Calculated properties

GdMoO$_4$Cl (space group C2/m, monoclinic) was studied in DFT-HSE06, where its free path beyond which half of the heat is carried at 300 K by the Boltzmann equation in HSE06 equals 12.9 nm and its share of the heat-carrying phonons' scattering that is by four-phonon collisions at 300 K by the Boltzmann equation in HSE06 equals 19.4 %. Within DFT-HSE06, Cu2HgSiS4 (space group Pmn21) is found to have a free path beyond which half of the heat is carried at 300 K by the Boltzmann equation in HSE06 of 109.8 nm, a mean lattice thermal conductivity with one isotope of each element at 300 K by the Boltzmann equation in HSE06 of 1.81 W/(m K) and a share of the heat-carrying phonons' scattering that is by four-phonon collisions at 300 K by the Boltzmann equation in HSE06 of 22.2 %.